low-density amorphous InGaZnO4 (4.75 g/cm³), Zn atom (neighbours O at 1.96, 1.97, 1.99 and 2.02 Å; nearest metal In at 2.96 Å; 2.57 Å from the defect) at interstitial H (charge +1; as a hydroxyl; nearest metals Zn at 2.6 Å, Zn at 2.6 Å and In at 3.1 Å)
functional: LAK on r2SCAN geometries
remark: such values missed their lab check; a learned potential made the glass; the sign means little, as η is near 1
⁶⁷Zn quadrupole coupling C_Q (eQV_zz/h): -9.4 MHz
electric field gradient asymmetry parameter: 1